Calculated properties

Task: estimate the MS1 result for NbRuSi in P-6m2, hexagonal.
Answer: D(E) averaged from about 0.2 eV below to about 0.2 eV above EF 0.481 states/eV per atom and average electron speed at the Fermi level 5.767 10⁵ m/s

Q: What does r2SCAN meta-GGA give for BaSr2La in P4/mmm?
A: The D(E) averaged from about 0.2 eV below to about 0.2 eV above EF is 1.318 states/eV per atom, the average electron speed at the Fermi level is 1.873 10⁵ m/s, the Hill-averaged shear modulus GH is 7.23 GPa, the Young's modulus (Voigt–Reuss–Hill average) is 18.44 GPa, the c11 is 23.15 GPa and the c12 is 8.63 GPa.